RPA@r2SCAN gives TaVPd2 in P4mm an enthalpy of mixing ΔH_mix from the P4/nmm end members TaPd and VPd of 6.147 meV per atom.